Y2TaNbO7N in P1, near configuration
functional: CHGNet 0.3.0 (machine-learned potential)
defect pairing energy (negative when pairing is favourable): -0.840 eV

HfSiC2 in R3m
functional: PBEsol
a: 3.287 Å
c-axis lattice parameter: 16.72 Å

Zr3CN in R-3, neutral C-on-N antisite defect (C_N), 30-atom supercell, referenced to the pure elements
functional: r2SCAN
formation energy E_f: 2.03 eV

zincblende HfC, (110)-oriented surface, d_slab = 7.1 Å
functional: PBEsol
E_vac − E_CBM: 3.06 eV

Ti2Cl3I3 in Pm
functional: PBE+D3(BJ)
DOS near E_F (about ±0.4 eV): 0.518 states/eV per atom
maximum site-projected spin moment: 0.100 Bohr magnetons

NbWS4 in P-6m2, Se substituting for S (next to 3 Nb), 1 in 16
functional: GFN1-xTB (tight binding)
DOS near E_F (about ±0.4 eV): 0.515 states/eV per atom

Cd3HgZn4Se8 in R3m
functional: LDA
mean atomic volume: 24.3 Å³ per atom

Sn2GeSeTe2 in Cm, I substituting for Te (site 2 of 4), 25% I
functional: PW91
calculated energy of the lowest unoccupied state relative to the highest occupied state: 0.000 eV